Simulation summary

We ran r2SCAN on selenium-site phosphorus (PSe) (next to 3 Cd and 1 Hg) in ordered Cd0.4Hg0.6Se0.4Te0.6 (Cm) (substituted fraction x = 1/6) and found that its unit-cell parameter a is 15.03 Å, its lattice parameter b is 4.497 Å, its lattice parameter c is 11.05 Å, its mean dopant-site bond length (CN = 4) is 2.497 Å and its volume change per atom is -1.302 %.